Q: What does DFT (r2SCAN) give for the (010) face of Zr3Pt2CuIn2Sb (space group #8)?
A: The surface energy γ is 1.80 J m⁻².

Q: What does DFT (r2SCAN) give for the (110) surface of Lu2AgGa (space group Fm-3m)?
A: The surface energy γ is 1.24 J m⁻².

Task: estimate the DFT (r2SCAN) result for the (011) face of LiMgMnIn14As16 (space group #5).
Answer: surface energy γ 0.59 J m⁻²

Q: What does DFT (r2SCAN) give for the (2-10) face of Ba24HgHf5O36 (space group #2)?
A: The surface energy γ is 0.64 J m⁻².